Calculated properties

We ran r2SCAN+rVV10 on a zero-bias MIM junction of FE Hf₀.₅Zr₀.₅O₂(111) (Pca2_1) with Ru(0001) on both sides (6 cation planes thick, ordered alloy, hcp Ru strained to fit the film, abrupt single-domain model, polarization counted from cubic fluorite, polarized from bottom to top, with one added H atom just above cation plane 4 from the bottom (by its place in the cubic fluorite), one per 45 Å², neutral cell, planes counted from the interface that the polarization points away from) (remark: not checked against measurements) and found that its g(EF) for cation layer 1 is 0.092 per eV per cation, its g(EF) for cation layer 2 is 0.0056 per eV per cation, its g(EF) for cation layer 3 is 0.00031 per eV per cation, its g(EF) for cation layer 4 is 0.00034 per eV per cation, its g(EF) for cation layer 5 is 0.0077 per eV per cation and its g(EF) for cation layer 6 is 0.14 per eV per cation.
When a shorted capacitor of tetragonal (P4mm) BaTiO3 (001) between SrO-ended SrRuO3(001) electrodes (25 cation planes thick, ending in TiO2, cubic perovskite SrRuO3 strained to fit the film, abrupt single-domain model, planes counted from the interface that the polarization points away from) is calculated with r2SCAN+rVV10 (remark: not checked against measurements), the g(EF) for cation layer 1 is 0.040 per eV per cation, the g(EF) for cation layer 2 is 0.0016 per eV per cation, the g(EF) for cation layer 3 is 0.0013 per eV per cation, the g(EF) for cation layer 4 is 3.3e-05 per eV per cation, the g(EF) for cation layer 5 is 5.3e-05 per eV per cation and the g(EF) for cation layer 6 is 1.1e-06 per eV per cation.
We ran r2SCAN+rVV10 on a zero-bias MIM junction of FE Hf₀.₅Zr₀.₅O₂(001) (Pca2_1) with W(110) on both sides (8 cation planes thick, ordered alloy, bcc W strained to fit the film, abrupt single-domain model, polarization counted from cubic fluorite, with 1 O removed for each outermost cation at its top interface, polarized away from the top interface, planes counted from the interface that the polarization points away from) (remark: not checked against measurements) and found that its g(EF) for cation layer 1 is 0.33 per eV per cation, its g(EF) for cation layer 2 is 0.014 per eV per cation, its g(EF) for cation layer 3 is 0.0011 per eV per cation, its g(EF) for cation layer 4 is 9.6e-05 per eV per cation, its g(EF) for cation layer 5 is 5.1e-05 per eV per cation and its g(EF) for cation layer 6 is 0.00051 per eV per cation.
When a shorted capacitor of polar (Pca21) Hf0.5Zr0.5O2 (001) between Mo(110) electrodes (8 cation planes thick, ordered alloy, bcc Mo strained to fit the film, abrupt single-domain model, polarization counted from cubic fluorite, with Nb in place of all the outermost cations and 1/2 O added for each outermost cation at its top interface, polarized toward the top interface, planes counted from the interface that the polarization points away from) is calculated with r2SCAN+rVV10 (remark: not checked against measurements), the g(EF) for cation layer 1 is 0.087 per eV per cation, the g(EF) for cation layer 2 is 0.0048 per eV per cation, the g(EF) for cation layer 3 is 0.00026 per eV per cation, the g(EF) for cation layer 4 is 2.3e-05 per eV per cation, the g(EF) for cation layer 5 is 6.6e-05 per eV per cation and the g(EF) for cation layer 6 is 0.00086 per eV per cation.
We ran r2SCAN+rVV10 on a tetragonal P4mm PbTiO₃(001) slab between two Ni-terminated NiAl(001) contacts held at the same potential (17 cation planes thick, ending in TiO2, CsCl-type NiAl strained to fit the film, abrupt single-domain model, planes counted from the interface that the polarization points away from) (remark: not checked against measurements) and found that its g(EF) for cation layer 1 is 0.024 per eV per cation, its g(EF) for cation layer 2 is 0.00099 per eV per cation, its g(EF) for cation layer 3 is 0.00090 per eV per cation, its g(EF) for cation layer 4 is 5.7e-05 per eV per cation, its g(EF) for cation layer 5 is 2.7e-05 per eV per cation and its g(EF) for cation layer 6 is 1e-05 per eV per cation.
When the Pt(001)/P4mm-BaTiO₃(001)/Pt(001) junction in short circuit (17 cation planes thick, ending in BaO, fcc Pt strained to fit the film, abrupt single-domain model, planes counted from the interface that the polarization points away from) is calculated with r2SCAN+rVV10 (remark: not checked against measurements), the g(EF) for cation layer 1 is 0.013 per eV per cation, the g(EF) for cation layer 2 is 0.024 per eV per cation, the g(EF) for cation layer 3 is 0.00031 per eV per cation, the g(EF) for cation layer 4 is 0.0016 per eV per cation, the g(EF) for cation layer 5 is 1.2e-05 per eV per cation and the g(EF) for cation layer 6 is 0.00012 per eV per cation.
When (0001)-oriented wurtzite ZnO between shorted (111)-oriented palladium electrodes (8 cation planes thick, fcc Pd strained to fit the film, abrupt single-domain model, planes counted from the interface that the polarization points away from) is calculated with r2SCAN+rVV10 (remark: not checked against measurements), the g(EF) for cation layer 1 is 0.051 per eV per cation, the g(EF) for cation layer 2 is 0.0049 per eV per cation, the g(EF) for cation layer 3 is 0.00068 per eV per cation, the g(EF) for cation layer 4 is 0.00023 per eV per cation, the g(EF) for cation layer 5 is 0.00053 per eV per cation and the g(EF) for cation layer 6 is 0.0025 per eV per cation.
We ran r2SCAN+rVV10 on (0001)-oriented wurtzite Al₀.₆₇Sc₀.₃₃N between shorted (111)-oriented platinum electrodes (8 cation planes thick, ordered alloy with zigzag chains of the rarer cation, fcc Pt strained to fit the film, abrupt single-domain model, with 2/3 N added for each outermost cation at its top interface, polarized toward the top interface, planes counted from the interface that the polarization points away from) (remark: not checked against measurements) and found that its g(EF) for cation layer 1 is 0.022 per eV per cation, its g(EF) for cation layer 2 is 0.0030 per eV per cation, its g(EF) for cation layer 3 is 0.00035 per eV per cation, its g(EF) for cation layer 4 is 7e-05 per eV per cation, its g(EF) for cation layer 5 is 4.3e-05 per eV per cation and its g(EF) for cation layer 6 is 0.00025 per eV per cation.
We ran r2SCAN+rVV10 on a short-circuited TiN(111)/Hf₀.₅Zr₀.₅O₂(001)/TiN(111) capacitor with a polar Pca2_1 film and Ti-terminated electrodes (8 cation planes thick, ordered alloy, rock-salt TiN strained to fit the film, abrupt single-domain model, polarization counted from cubic fluorite, with Ti in place of all the outermost cations at its top interface, polarized away from the top interface, planes counted from the interface that the polarization points away from) (remark: not checked against measurements; the film became distorted at an interface) and found that its g(EF) for cation layer 1 is 0.67 per eV per cation, its g(EF) for cation layer 2 is 0.024 per eV per cation, its g(EF) for cation layer 3 is 0.0030 per eV per cation, its g(EF) for cation layer 4 is 0.00039 per eV per cation, its g(EF) for cation layer 5 is 0.00071 per eV per cation and its g(EF) for cation layer 6 is 0.010 per eV per cation.
We ran r2SCAN+rVV10 on the Pd(001)/P4mm-BaTiO₃(001)/Pd(001) junction in short circuit (17 cation planes thick, ending in BaO, fcc Pd strained to fit the film, abrupt single-domain model, planes counted from the interface that the polarization points away from) (remark: not checked against measurements) and found that its g(EF) for cation layer 1 is 0.018 per eV per cation, its g(EF) for cation layer 2 is 0.018 per eV per cation, its g(EF) for cation layer 3 is 0.00049 per eV per cation, its g(EF) for cation layer 4 is 0.0012 per eV per cation, its g(EF) for cation layer 5 is 1.4e-05 per eV per cation and its g(EF) for cation layer 6 is 8.3e-05 per eV per cation.
We ran r2SCAN+rVV10 on a tetragonal P4mm BaTiO₃(001) slab between two Rh-terminated RhAl(001) contacts held at the same potential (16 cation planes thick, ending in TiO2 below and BaO above, CsCl-type RhAl strained to fit the film, abrupt single-domain model, polarized toward the top interface, planes counted from the interface that the polarization points away from) (remark: not checked against measurements; the electrode is strained by up to 5.7%) and found that its g(EF) for cation layer 1 is 0.16 per eV per cation, its g(EF) for cation layer 2 is 0.0061 per eV per cation, its g(EF) for cation layer 3 is 0.0095 per eV per cation, its g(EF) for cation layer 4 is 0.00016 per eV per cation, its g(EF) for cation layer 5 is 0.00052 per eV per cation and its g(EF) for cation layer 6 is 6.9e-06 per eV per cation.
We ran r2SCAN+rVV10 on a zero-bias MIM junction of FE Hf₀.₅Zr₀.₅O₂(001) (Pca2_1) with Pt(110) on both sides (8 cation planes thick, ordered alloy, fcc Pt strained to fit the film, abrupt single-domain model, polarization counted from cubic fluorite, polarized from bottom to top, with one O moved from the film's outermost layer into the electrode at the bottom interface, one per 79 Å², neutral cell, planes counted from the interface that the polarization points away from) (remark: not checked against measurements; the electrode is strained by up to 5.7%; an electrode reconstructed; the defect is spread over several sites) and found that its g(EF) for cation layer 1 is 0.035 per eV per cation, its g(EF) for cation layer 2 is 0.0024 per eV per cation, its g(EF) for cation layer 3 is 0.00018 per eV per cation, its g(EF) for cation layer 4 is 1.3e-05 per eV per cation, its g(EF) for cation layer 5 is 2.2e-05 per eV per cation and its g(EF) for cation layer 6 is 0.00028 per eV per cation.